DFT results

| formula | symmetry | case | method | net spin moment of the cell [μB] | largest spin moment on one atom [μB] |
|---|---|---|---|---|---|
| AlN (aluminum nitride) | Cmc2$_1$ | $\mathrm{Cd_{Al}}$, 12.5% Cd doping, +3% biaxial strain in the (10$\bar{1}$0) plane | r2SCAN | 1 | 0.224 |